First-principles data

Compound; Case; Functional; Remark; E_seg at the most stable site vs. the same site type in bulk TiSi2 (negative if bound) [eV]
Sn substituting for Si at the (113) twin boundary in C54 TiSi2; 1.4 solute atoms per nm², with a the shortest axis and c the longest; DFT-r2SCAN; not checked against measurements; -1.06